Calculated properties

r2SCAN predicts that Y6FeGe2 in No. 189 has a mean atoms-in-molecules (AIM) charge on Y of 1.30 e, a mean atoms-in-molecules (AIM) charge on Fe of -3.02 e and a mean atoms-in-molecules (AIM) charge on Ge of -2.38 e.
r2SCAN predicts that CaZn2Ga6 in No. 123 has a mean atoms-in-molecules (AIM) charge on Ca of 1.39 e, a mean atoms-in-molecules (AIM) charge on Zn of -0.43 e and a mean atoms-in-molecules (AIM) charge on Ga of -0.09 e.
r2SCAN predicts that YRhAg2 in No. 123 has a mean atoms-in-molecules (AIM) charge on Y of 1.68 e, a mean atoms-in-molecules (AIM) charge on Rh of -0.89 e and a mean atoms-in-molecules (AIM) charge on Ag of -0.39 e.
r2SCAN predicts that diaspore (aluminum oxyhydroxide) in No. 62 has a mean atoms-in-molecules (AIM) charge on Al of 2.59 e, a mean atoms-in-molecules (AIM) charge on O of -1.61 e and a mean atoms-in-molecules (AIM) charge on H of 0.64 e.
r2SCAN gives Zr3NbIn2 in No. 65 a mean atoms-in-molecules (AIM) charge on Zr of 0.94 e, a mean atoms-in-molecules (AIM) charge on Nb of -0.74 e and a mean atoms-in-molecules (AIM) charge on In of -1.04 e.
r2SCAN predicts that HfZr2Ni3PdAs4 in No. 6 has a mean atoms-in-molecules (AIM) charge on Hf of 1.74 e, a mean atoms-in-molecules (AIM) charge on Zr of 1.60 e, a mean atoms-in-molecules (AIM) charge on Ni of -0.22 e, a mean atoms-in-molecules (AIM) charge on Pd of -0.44 e and a mean atoms-in-molecules (AIM) charge on As of -0.96 e.
r2SCAN gives Hf3Zr2Sn2 in No. 12 a mean atoms-in-molecules (AIM) charge on Hf of 0.41 e, a mean atoms-in-molecules (AIM) charge on Zr of 0.79 e and a mean atoms-in-molecules (AIM) charge on Sn of -1.40 e.
r2SCAN predicts that HoAsO4 in I41/amd has a mean atoms-in-molecules (AIM) charge on Ho of 2.31 e, a mean atoms-in-molecules (AIM) charge on As of 2.85 e and a mean atoms-in-molecules (AIM) charge on O of -1.29 e.
r2SCAN+U gives Sr9Ni7O21 in R-3c a mean atoms-in-molecules (AIM) charge on Sr of 1.62 e, a mean atoms-in-molecules (AIM) charge on Ni of 1.42 e and a mean atoms-in-molecules (AIM) charge on O of -1.17 e.
r2SCAN+rVV10 gives Ge2AsTe6 in No. 15 a mean atoms-in-molecules (AIM) charge on Ge of 0.39 e, a mean atoms-in-molecules (AIM) charge on As of 0.13 e and a mean atoms-in-molecules (AIM) charge on Te of -0.15 e.
r2SCAN gives LaAuZn3 in No. 63 a mean atoms-in-molecules (AIM) charge on La of 1.60 e, a mean atoms-in-molecules (AIM) charge on Au of -1.17 e and a mean atoms-in-molecules (AIM) charge on Zn of -0.14 e.
r2SCAN+rVV10 gives RbK2VSe4 in No. 121 a mean atoms-in-molecules (AIM) charge on Rb of 0.80 e, a mean atoms-in-molecules (AIM) charge on K of 0.81 e, a mean atoms-in-molecules (AIM) charge on V of 1.47 e and a mean atoms-in-molecules (AIM) charge on Se of -0.97 e.
r2SCAN gives ZnPtF5 in No. 15 a mean atoms-in-molecules (AIM) charge on Zn of 1.52 e, a mean atoms-in-molecules (AIM) charge on Pt of 1.65 e and a mean atoms-in-molecules (AIM) charge on F of -0.63 e.
r2SCAN+rVV10 gives ZrSnSe2 in No. 166 a mean atoms-in-molecules (AIM) charge on Zr of 1.86 e, a mean atoms-in-molecules (AIM) charge on Sn of 0.34 e and a mean atoms-in-molecules (AIM) charge on Se of -1.10 e.
r2SCAN+rVV10 gives VSe2 (vanadium diselenide) in No. 194 a mean atoms-in-molecules (AIM) charge on V of 1.38 e and a mean atoms-in-molecules (AIM) charge on Se of -0.69 e.
r2SCAN predicts that HfAu4 in No. 62 has a mean atoms-in-molecules (AIM) charge on Hf of 1.95 e and a mean atoms-in-molecules (AIM) charge on Au of -0.49 e.
r2SCAN+rVV10 predicts that C6H7BrClN in No. 2 has a mean atoms-in-molecules (AIM) charge on C of 0.06 e, a mean atoms-in-molecules (AIM) charge on H of 0.26 e, a mean atoms-in-molecules (AIM) charge on N of -1.18 e, a mean atoms-in-molecules (AIM) charge on Br of -0.74 e and a mean atoms-in-molecules (AIM) charge on Cl of -0.25 e.
r2SCAN gives VNi2Ru in No. 123 a mean atoms-in-molecules (AIM) charge on V of 1.16 e, a mean atoms-in-molecules (AIM) charge on Ni of -0.29 e and a mean atoms-in-molecules (AIM) charge on Ru of -0.59 e.
r2SCAN+rVV10 gives chalcopyrite copper gallium telluride in No. 122 a mean atoms-in-molecules (AIM) charge on Cu of 0.20 e, a mean atoms-in-molecules (AIM) charge on Ga of 0.68 e and a mean atoms-in-molecules (AIM) charge on Te of -0.44 e.
r2SCAN gives NiRhSe6 in P-1 a mean atoms-in-molecules (AIM) charge on Ni of 0.41 e, a mean atoms-in-molecules (AIM) charge on Rh of 0.32 e and a mean atoms-in-molecules (AIM) charge on Se of -0.12 e.
r2SCAN predicts that CaLaPt in Amm2 has a mean atoms-in-molecules (AIM) charge on Ca of 1.19 e, a mean atoms-in-molecules (AIM) charge on La of 1.13 e and a mean atoms-in-molecules (AIM) charge on Pt of -2.32 e.
r2SCAN gives ordered K1.5Na0.5ZrO3 in No. 12 a mean atoms-in-molecules (AIM) charge on K of 0.82 e, a mean atoms-in-molecules (AIM) charge on Na of 0.86 e, a mean atoms-in-molecules (AIM) charge on Zr of 2.60 e and a mean atoms-in-molecules (AIM) charge on O of -1.42 e.
r2SCAN gives LaMg2Ge2 in No. 123 a mean atoms-in-molecules (AIM) charge on La of 1.44 e, a mean atoms-in-molecules (AIM) charge on Mg of 1.35 e and a mean atoms-in-molecules (AIM) charge on Ge of -2.07 e.
r2SCAN predicts that Mn2RhS4 in Imma has a mean atoms-in-molecules (AIM) charge on Mn of 1.28 e, a mean atoms-in-molecules (AIM) charge on Rh of 0.65 e and a mean atoms-in-molecules (AIM) charge on S of -0.80 e.
r2SCAN gives TaW5Mo3 in No. 2 a mean atoms-in-molecules (AIM) charge on Ta of 0.72 e, a mean atoms-in-molecules (AIM) charge on W of -0.18 e and a mean atoms-in-molecules (AIM) charge on Mo of 0.06 e.
r2SCAN predicts that YHf2Ga9 in No. 123 has a mean atoms-in-molecules (AIM) charge on Y of 1.47 e, a mean atoms-in-molecules (AIM) charge on Hf of 1.32 e and a mean atoms-in-molecules (AIM) charge on Ga of -0.46 e.
r2SCAN predicts that BaMgPt2Sn in No. 119 has a mean atoms-in-molecules (AIM) charge on Ba of 1.29 e, a mean atoms-in-molecules (AIM) charge on Mg of 1.55 e, a mean atoms-in-molecules (AIM) charge on Pt of -1.58 e and a mean atoms-in-molecules (AIM) charge on Sn of 0.30 e.
r2SCAN gives Mg2Rh5ZnB2 in P4/mbm a mean atoms-in-molecules (AIM) charge on Mg of 1.63 e, a mean atoms-in-molecules (AIM) charge on Rh of -0.71 e, a mean atoms-in-molecules (AIM) charge on Zn of 0.29 e and a mean atoms-in-molecules (AIM) charge on B of 0.01 e.
r2SCAN+rVV10 predicts that KTlTeSe4 in No. 8 has a mean atoms-in-molecules (AIM) charge on K of 0.81 e, a mean atoms-in-molecules (AIM) charge on Tl of 0.56 e, a mean atoms-in-molecules (AIM) charge on Te of 0.36 e and a mean atoms-in-molecules (AIM) charge on Se of -0.43 e.
r2SCAN gives W2Co3Si Laves phase a mean atoms-in-molecules (AIM) charge on W of 0.60 e, a mean atoms-in-molecules (AIM) charge on Co of -0.45 e and a mean atoms-in-molecules (AIM) charge on Si of 0.15 e.
r2SCAN predicts that Sr4IrGe in No. 15 has a mean atoms-in-molecules (AIM) charge on Sr of 1.14 e, a mean atoms-in-molecules (AIM) charge on Ir of -2.15 e and a mean atoms-in-molecules (AIM) charge on Ge of -2.43 e.
r2SCAN predicts that BaNi4Au8 in I4/mmm has a mean atoms-in-molecules (AIM) charge on Ba of 1.34 e, a mean atoms-in-molecules (AIM) charge on Ni of 0.28 e and a mean atoms-in-molecules (AIM) charge on Au of -0.31 e.